cubic LaPd3(100) deposited on cubic TaN(100), fit 2 | r²SCAN+rVV10 | ideal work of separation (W_sep): 2.68 J/m^2 | minimum distance across the interface d_min: 2.21 Å | ΔΦ (film relative to the substrate): 1.80 eV
Fm-3m BaF2(110) on F-43m LuNiSb(110), fit 2 | r²SCAN+rVV10 | ideal work of separation (W_sep): 0.864 J/m^2 | minimum distance across the interface d_min: 2.13 Å | interface dipole: -2.34 eV
cubic CrN(100) deposited on chalcopyrite CuInTe2(103) | r²SCAN+rVV10 | ideal work of separation (W_sep): 0.940 J/m^2 | minimum distance across the interface d_min: 1.95 Å | interface dipole: -0.865 eV
tetragonal AgYTe2(001) deposited on cubic RbBr(100) | r²SCAN+rVV10 | ideal work of separation (W_sep): 0.350 J/m^2 | minimum distance across the interface d_min: 3.03 Å | interface dipole: 1.29 eV
trigonal Ni2In3(0001) deposited on anti-ThCr2Si2-type Gd2BiO2(103) | r²SCAN+rVV10 | ideal work of separation (W_sep): 1.16 J/m^2 | minimum distance across the interface d_min: 2.19 Å | ΔΦ (film relative to the substrate): 0.592 eV
tetragonal Fe2B(211) deposited on cubic AlP(110) | r²SCAN+rVV10 (remark: this method failed a lab check: work of separation) | ideal work of separation (W_sep): 1.94 J/m^2
fcc Ag(111) deposited on orthorhombic Sr2Sn(100) | r²SCAN+rVV10 (remark: this method failed a lab check: work of separation) | ideal work of separation (W_sep): 1.04 J/m^2
tetragonal Sn(110) deposited on cubic Ni3Ge(110) | r²SCAN+rVV10 | ideal work of separation (W_sep): 3.27 J/m^2 | minimum distance across the interface d_min: 2.50 Å | ΔΦ (film relative to the substrate): 0.122 eV
fcc Au(110) deposited on hexagonal MnTe(0001) | r²SCAN+rVV10 (remark: this method failed a lab check: work of separation) | ideal work of separation (W_sep): 1.40 J/m^2
orthorhombic V3B4(001) deposited on cubic GaAs(110) | r²SCAN+rVV10 (remark: this method failed a lab check: work of separation) | ideal work of separation (W_sep): 2.92 J/m^2
Fm-3m Al(110) on Pm-3n V3Si(110), fit 3 | r²SCAN+rVV10 | ideal work of separation (W_sep): 4.17 J/m^2 | minimum distance across the interface d_min: 2.49 Å | ΔΦ (film relative to the substrate): 0.408 eV
B2 VTc(100) deposited on tetragonal AgGaSe2(101) | r²SCAN+rVV10 (remark: this method failed a lab check: work of separation) | ideal work of separation (W_sep): 2.65 J/m^2
Fm-3m Ag(100) on Fd-3m Pd13Te3(100) | r²SCAN+rVV10 | ideal work of separation (W_sep): 2.34 J/m^2 | minimum distance across the interface d_min: 2.63 Å | ΔΦ (film relative to the substrate): -0.430 eV
monoclinic MoO2(010) deposited on tetragonal CuAl2(110) | r²SCAN+rVV10 | ideal work of separation (W_sep): 2.49 J/m^2 | minimum distance across the interface d_min: 1.81 Å | ΔΦ (film relative to the substrate): 1.63 eV
Pm-3m YPt3(100) on Fm-3m TiN(100) | r²SCAN+rVV10 | ideal work of separation (W_sep): 3.11 J/m^2 | minimum distance across the interface d_min: 2.15 Å | ΔΦ (film relative to the substrate): 2.51 eV
Fm-3m HoTe(100) on Fd-3m YNi2(111) | r²SCAN+rVV10 | ideal work of separation (W_sep): 1.87 J/m^2 | minimum distance across the interface d_min: 2.54 Å | ΔΦ (film relative to the substrate): -0.251 eV
hexagonal CdSe(10-10) deposited on rhombohedral Bi2Se3(0001) | r²SCAN+rVV10 | ideal work of separation (W_sep): 0.309 J/m^2 | minimum distance across the interface d_min: 2.99 Å | interface dipole: 0.468 eV
rock-salt NaH(100) deposited on tetragonal BaS3(001) | r²SCAN+rVV10 | ideal work of separation (W_sep): 0.173 J/m^2 | minimum distance across the interface d_min: 3.14 Å | interface dipole: -0.216 eV
tetragonal WSi2(110) deposited on trigonal La2O3(0001) | r²SCAN+rVV10 (remark: this method failed a lab check: work of separation) | ideal work of separation (W_sep): 1.15 J/m^2
tetragonal Sn(110) deposited on hexagonal Mg(10-11), fit 4 | r²SCAN+rVV10 | ideal work of separation (W_sep): 1.42 J/m^2 | minimum distance across the interface d_min: 2.87 Å | ΔΦ (film relative to the substrate): 0.665 eV
tetragonal WSi2(110) deposited on fluorite-type PrH2(111) | r²SCAN+rVV10 | ideal work of separation (W_sep): 2.33 J/m^2 | minimum distance across the interface d_min: 1.77 Å | ΔΦ (film relative to the substrate): 1.43 eV
orthorhombic LaAsTe(001) deposited on hexagonal BeO(10-10) | r²SCAN+rVV10 | ideal work of separation (W_sep): 0.834 J/m^2 | minimum distance across the interface d_min: 2.63 Å | interface dipole: 0.322 eV
zinc-blende AlSb(100) deposited on stannite Cu2CdGeTe4(001) | r²SCAN+rVV10 | ideal work of separation (W_sep): 1.20 J/m^2 | minimum distance across the interface d_min: 2.53 Å | interface dipole: 0.834 eV
c-BN(110) deposited on tetragonal CdSnAs2(101), fit 2 | r²SCAN+rVV10 | ideal work of separation (W_sep): 0.332 J/m^2 | minimum distance across the interface d_min: 2.23 Å | interface dipole: 0.411 eV
fluorite-type PtIn2(110) deposited on cubic Ti2C(110) | r²SCAN+rVV10 | ideal work of separation (W_sep): 3.79 J/m^2 | minimum distance across the interface d_min: 2.62 Å | ΔΦ (film relative to the substrate): 0.933 eV
Pnma ZrPtGe(001) on P42/mnm ZnF2(110) | r²SCAN+rVV10 (remark: this method failed a lab check: work of separation) | ideal work of separation (W_sep): 1.33 J/m^2
trigonal Si3N4(10-10) deposited on orthorhombic Bi2TeO6(010) | r²SCAN+rVV10 | ideal work of separation (W_sep): 3.42 J/m^2 | minimum distance across the interface d_min: 1.63 Å | interface dipole: 1.46 eV
fcc Ag(100) deposited on CsCl-type PrHg(100) | r²SCAN+rVV10 | ideal work of separation (W_sep): 2.07 J/m^2 | minimum distance across the interface d_min: 2.86 Å | ΔΦ (film relative to the substrate): 1.16 eV
orthorhombic Pd7Se4(100) deposited on monoclinic HfS3(001), fit 2 | r²SCAN+rVV10 (remark: this method failed a lab check: work of separation) | ideal work of separation (W_sep): 0.790 J/m^2
bcc Li(110) deposited on α-Ti2Se(100) | r²SCAN+rVV10 | ideal work of separation (W_sep): 1.64 J/m^2 | minimum distance across the interface d_min: 2.54 Å | ΔΦ (film relative to the substrate): -0.531 eV
P63/m Ba4Ta2O9(10-10) on F-43m InP(110) | r²SCAN+rVV10 | ideal work of separation (W_sep): 0.683 J/m^2 | minimum distance across the interface d_min: 2.15 Å | interface dipole: -2.11 eV
rhombohedral KDyS2(10-14) deposited on rhombohedral RbTmS2(10-14) | r²SCAN+rVV10 | ideal work of separation (W_sep): 1.07 J/m^2 | minimum distance across the interface d_min: 2.74 Å | interface dipole: 0.217 eV